breaking of the Ga-O bond in a cluster model of Ga2O3, Ga(OH)F(H2O)-OGa(OH)2(H2O), on reaction with OH⁻ in the aqueous phase, with 3 extra water molecules treated explicitly, 1 mol L⁻¹ etchant, via hydrolysis by ωB97M-V/C-PCM//B3LYP-D4 (remark: this method missed its lab check; the change with temperature is unreliable; the metal has fewer neighbors than in many solids, so may react far more easily than its film; the metal may hold too few waters; ωB97M-V's barriers on metals are below measured ones; forms with a further bridge, which can be much lower, were left out) → log10 of the Eyring rate per bond in s⁻¹ (80 °C, 1 mol/L of etchant) 9.7
ScAl7N8 (space group Cm), interstitial Cr, an ordered alloy by r²SCAN with HSE06 band edges (remark: a lower state may be missing) → lowest stable charge -1 e
otherwise H-covered Si(001)-2×1, reaction SiH2Cl2(g) → SiH2Cl* + Cl* (dissociative adsorption; SiH2Cl goes to the As atom and Cl to the Si atom) at the two atoms of one dimer (bare Si and bare As), 2.36 nm² cell by r²SCAN+rVV10 (remark: this method missed its lab check on barriers; a barrierless path may exist; a lower path may exist) → activation barrier (from the adsorbed state) 0.66 eV, transition-state energy (relative to the separated reactants) 0.35 eV, reverse barrier 0.71 eV, overall barrier (largest rise from any state to a later one) 0.66 eV
H at an interstitial site in amorphous In-Ga-Zn oxide (In:Ga:Zn = 5:1:3 at. ratio), S2 (168-atom structural model) by r2SCAN (remark: a learned potential made the glass; the activation energy is too high, to judge by measurements) → long-range migration barrier from the deepest site (charge +1) 1.74 eV
gas-phase dissociative electron attachment e⁻ + SiEt2Cl2 → SiEt2Cl + Cl⁻ by B2GP-PLYP-D3(BJ)//ωB97X-D3(BJ) (remark: not checked against measurements) → thermochemical threshold energy at 0 K 1.39 eV
CH3C(CH)CH(ads) → CH3C(C)CH(ads) + H(ads) on Al3Sc(111) with mixed Al/Sc termination by harmonic transition-state theory on RPBE//rev-vdW-DF2 → log10 of the forward rate constant in s⁻¹ (200 °C) -1.4, log10 of the forward rate constant in s⁻¹ (300 °C) 1.2, log10 of the forward rate constant in s⁻¹ (400 °C) 3.0, log10 of the backward rate constant in s⁻¹ (300 °C, per site at unit coverages) 5.2
wurtzite AlN with Ca on 8.33% of the cation sites and Si on 8.33% of the cation sites, (0001) film at +1% biaxial strain, one quasi-random Al40Ca4Si4N48 cell by PBEsol (remark: not checked against measurements) → longitudinal sound speed along c at open circuit 9.96 km/s
one tantalum atom on an unsupported, defect-free monolayer of 1T-TiS2, at the top of the penetration barrier by r²SCAN+rVV10 → deformation energy of the sheet 5.21 eV
oxygen interstitial in low-density a-InGaZnO4 with a density of 4.75 g cm⁻³, at a site where it rests at charge 0 as a peroxide ion, with O bonded to Ga at 1.86 Å, and O bonded to Zn at 1.97 Å, In at 2.14 Å by DD-PBE0 (remark: a learned potential made the glass; not checked against measurements, and a related check on crystals missed; one site in one model) → transition level below conduction band (0/-2) 1.55 eV, transition level above valence band (0/-2) 2.55 eV
bare Ru(0001), tricarbonyl(trimethylenemethane)ruthenium adsorbed on a full inhibitor layer of N,N-dimethylaniline (bound by PhNMe2 → C8H10N* + ½ H2; 1.9 per nm²), 1.57 nm² cell by transition-state theory on optB88-vdW//r²SCAN+rVV10 (remark: not checked against measurements; with estimated vibrations) → Arrhenius activation energy of molecular desorption (250 °C) 0.56 eV, log10 of the rate constant of molecular desorption in s⁻¹ (150 °C) 10.8, log10 of the rate constant of molecular desorption in s⁻¹ (250 °C) 12.1, log10 of the rate constant of molecular desorption in s⁻¹ (350 °C) 13.0
densified amorphous SiO2 network, one Cl2 molecule by transition-state theory on r²SCAN+rVV10 (remark: not checked against measurements; the glass is a bond-switching model; for the intact gas, which may also react with the glass; uncertain by an order of magnitude or more; a real film may be far more permeable; in some cells a lower path may be missing) → log10 of the permeability in mol/(m s Pa) (dilute gas, 25 °C, median over 5 cells) -72.5, log10 of the permeability in mol/(m s Pa) (dilute gas, 200 °C, median over 5 cells) -51.8, log10 of the permeability in mol/(m s Pa) (dilute gas, 400 °C, median over 5 cells) -41.3, log10 of the permeability in mol/(m s Pa) (dilute gas, 900 °C, median over 5 cells) -30.6
clean (111) surface of platinum, pyridine adsorbed, 1.07 nm² supercell by transition-state theory on optB88-vdW//r²SCAN+rVV10 (remark: not checked against measurements; its electronic state is in doubt) → Arrhenius activation energy of molecular desorption (250 °C) 1.37 eV, log10 of the rate constant of molecular desorption in s⁻¹ (150 °C) 2.8, log10 of the rate constant of molecular desorption in s⁻¹ (250 °C) 5.9, log10 of the rate constant of molecular desorption in s⁻¹ (350 °C) 8.0, log10 of the rate constant of molecular desorption in s⁻¹ (450 °C) 9.5
ethylenediamine-assisted hydrolysis of the Si–O bond in Si(OH)F2-OSiH3 (SiO2 cluster model) in aqueous solution, 3 additional explicit water molecules, 1 M etchant, associative mechanism by r²SCAN-D4/SMD//B3LYP-D4 (remark: this method missed its lab check) → Gibbs energy barrier at 25 °C (largest rise from the reactants or any minimum reached first, even off the path) 40.7 kJ/mol, log10 of the Eyring rate per bond in s⁻¹ (25 °C, 1 mol/L of etchant) 5.7
bixbyite indium(III) oxide (space group Ia-3), N atom occupying an O lattice site, charge +3, spin 1, about C1 symmetry, nucleus: In with 5 O at 2.09 to 2.19 Å, 2.62 Å from the atom with the most spin by PBEsol on HSE06 geometries → quadrupole coupling eQVzz/h of ¹¹⁵In 277 MHz, net spin on the atom (in its Voronoi cell) 0.015 electrons
cubic ruthenium aluminide (space group Pm-3m), P at a vacancy trap on the Ru sublattice by PBEsol on rescaled r²SCAN geometries (remark: not checked against measurements) → log10 of the vacancies per host atom needed to trap half of the P (100 °C) -67.4, log10 of the vacancies per host atom needed to trap half of the P (400 °C) -38.0, log10 of the vacancies per host atom needed to trap half of the P (800 °C) -24.4
lone manganese adatom on otherwise adsorbate-free β-Si3N4(0001) by transition-state theory on rev-vdW-DF2 with r²SCAN+rVV10's prefactor (remark: the same calculation in r2SCAN+rVV10 missed its lab check on barriers; the surface is metastable, as it has a lower form) → rate per path of hopping in the easiest direction (25 °C) 5.2e-11 s⁻¹, rate per path of hopping in the easiest direction (100 °C) 2e-06 s⁻¹, rate per path of hopping in the easiest direction (250 °C) 0.33 s⁻¹, rate per path of hopping in the easiest direction (400 °C) 250 s⁻¹
gaseous Si(CF3)F2, name: difluoro(trifluoromethyl)silicon by PBE0-D3(BJ)//ωB97X-D3(BJ) (remark: this method's mean absolute error is over its lab check's limit) → adiabatic electron affinity 2.54 eV
S transport along the Σ9 (221) symmetric [1-10]-tilt grain boundary in face-centered cubic Ag by PBEsol (remark: the same calculation in r2SCAN missed its lab check; may depend on the cell's width) → migration barrier of the S interstitial or interstitialcy (along [11-4]) 1.12 eV
amorphous In-Ga-Zn-O (In:Ga:Zn = 1:1:2), O atom (bonded to 2 In and 2 Zn; 3.90 Å from the defect) at an O vacancy holding one H (charge +1; as H on metal; the missing O was bonded to 3 In and 1 Zn; nearest metals Zn at 1.9 Å, In at 2.2 Å, In at 2.3 Å, In at 2.7 Å and Zn at 3.6 Å) by r2SCAN (remark: not checked against measurements; a learned potential made the glass; includes a lasting rearrangement of the glass; without the cell's charged background, about 0.2 eV higher per unit of positive charge; with the core hole its sign may differ) → initial-state O 1s binding-energy shift (relative to its element's mean in the defect-free film) -0.22 eV, initial-state O 1s binding-energy shift (relative to the same atom without the defect) -0.21 eV
slab model of the cubic HfO2 (111) surface (Fm-3m, free-standing, 5 cation layers), with 2 adsorbed H2O per face in a 44 Å² surface unit cell by one-shot HSE06 on r²SCAN+rVV10 orbitals and geometries (remark: not checked against measurements) → energy of the crystal that it was cut from relative to the bulk monoclinic (P21/c) phase 238.1 meV per cation
alpha-aluminum oxide, Hf atom occupying an Al lattice site, μ_tot(q = +1) = 0 μB, μ_tot(q = 0) = 1 μB by r2SCAN (remark: such values missed their lab check) → emission width at 0 K (hole capture at charge 0) 0.69 eV
non-crystalline In-Ga oxide of metal composition In:Ga = 1:1, In atom (neighbours O at 2.00, 2.04, 2.23 and 2.39 Å; H at 1.81 Å; nearest metal Ga at 3.26 Å; 1.63 Å from the defect) at an O vacancy holding one H (charge -1; as H on metal; the missing O was bonded to 3 In; nearest metals In at 1.6 Å, In at 2.1 Å, Ga at 3.1 Å, In at 3.5 Å and In at 3.6 Å) by r²SCAN ΔSCF (remark: not checked against measurements; a learned potential made the glass; it may ionize in a larger cell; metals trap two of the electrons, and in HSE06 such forms are almost never as stable as charge +1; without the cell's charged background, about 0.2 eV higher per unit of positive charge) → core-level In 3d binding-energy shift (relative to its element's mean in the defect-free film) 0.02 eV
Zr–N bond cleavage in Zr(OH)3-NH2 (a cluster model of an oxidized zirconium nitride surface) by HF in aqueous solution, microsolvated by 3 extra waters, 1 mol/L etchant, metal binds the entering ligand first by PBE0-D3(BJ)/SMD//B3LYP-D4 (remark: this method missed its lab check; includes the metal's uptake of water; the metal may hold too few waters) → Gibbs energy of the reactant complex relative to the separated reactants (25 °C) -96.0 kJ/mol, Gibbs energy of the first transition state relative to the separated reactants (Zr-F forms, 25 °C) -53.7 kJ/mol, Gibbs energy of the intermediate relative to the separated reactants (with the bond whole and a new group other than water on the metal, 25 °C) -127.3 kJ/mol, Gibbs energy of the second transition state relative to the separated reactants (Zr-N breaks, 25 °C) -82.5 kJ/mol, Gibbs energy of the product complex relative to the separated reactants (25 °C) -117.4 kJ/mol
fcc Cu(111) / 6 atomic planes of Ta-terminated anti-CdI2-type Ta2N(0001) / fcc Cu(111) junction, bottom-to-top order, 13:9:13 commensurate interface supercell (surface cells per layer), max. strain 0.8%, layer-to-layer twist of close-packed rows 14°, then 14°, top and bottom electrodes aligned by r2SCAN (remark: this method missed its lab check; an idealized interface) → work of adhesion (between the Ta2N and the upper Cu) 3.95 J/m²
otherwise hydrogen-terminated silicon (001)-(2×1) with one antimony atom just below the adsorption site, reaction Cl* + H* → HCl(g) (recombinative desorption) at the two atoms of one dimer (Si-Cl and Si-H), 2.36 nm² surface cell by transition-state theory on RPBE//r²SCAN+rVV10 (remark: r2SCAN+rVV10 missed its lab check on barriers) → log10 of the rate constant of crossing the barrier in s⁻¹ (400 °C) -0.3, log10 of the rate constant of crossing the barrier in s⁻¹ (600 °C) 2.9, log10 of the rate constant of crossing the barrier in s⁻¹ (800 °C) 5.0, log10 of the rate constant of crossing the barrier in s⁻¹ (1000 °C) 6.3
HfZrO4 (space group Pc), Sc on Hf's site next to interstitial H, polar orthorhombic phase, Hf and Zr in alternate (001) planes, charge -2, C1 symmetry by RPBE at r²SCAN's lattice → bond length H-Zr (at the defect) 1.956 Å
HF adsorbed on Si(100)-(2×1), with one Br on each dimer atom, coverage 0.85 per nm², intact by RPA+rSE@PBEsol//r²SCAN+rVV10 (remark: not checked against measurements) → adsorption energy (negative if bound) -0.24 eV
adsorbed CH3NH on Mo(111) by rev-vdW-DF2 → net Bader charge on the adsorbate -0.53 e, work function change on adsorption (one adsorbate per 1.2 nm²) -0.33 eV, highest harmonic wavenumber of the adsorbate 3309 cm-1
amorphous Al2O3 on amorphous InGaZnO4, In atom (bonded to 4 O at 2.07 to 2.25 Å; 2.3 Å from the defect's centre; 5.9 Å into the amorphous InGaZnO4 from the interface) at an O vacancy (charge +2; 6.4 Å into the amorphous InGaZnO4 from the interface) in a stack by PBEsol ΔSCF on HSE06 geometries (remark: atoms' shifts narrowly missed their lab check; one small model of the interface; includes a wider rearrangement of the stack; atoms move off their sites; the defect has rebonded away from its first site) → core-level In 3d binding-energy shift (relative to the mean line inside the amorphous InGaZnO4 without the defect) 0.74 eV, initial-state part of the In 3d shift (relative to the mean line inside the amorphous InGaZnO4 without the defect) 0.84 eV, final-state (screening) part of the In 3d shift (relative to the mean line inside the amorphous InGaZnO4 without the defect) -0.10 eV
CCHCHCHCC adsorbed on Si-terminated tetragonal WSi2(112) by RPBE//rev-vdW-DF2 (remark: the same calculation in rev-vdW-DF2 missed its lab check) → formation energy (against CH4(g) and H2(g)) 9.29 eV
gas-phase dissociation BMe(OMe)2 → B(OMe)2 + CH3 by r²SCAN-D4//ωB97X-D3(BJ) (remark: not checked against measurements) → bond dissociation energy at 0 K 4.17 eV
HfO2 on In-terminated InAs(001), O atom (bonded to 4 Hf at 2.07 to 2.53 Å; 5.2 Å into the amorphous HfO2 from the interface) in a stack by HSE06 ΔSCF (remark: atoms' shifts narrowly missed their lab check; one small model of the interface) → core-level O 1s binding-energy shift (relative to the mean line inside the amorphous HfO2) -0.43 eV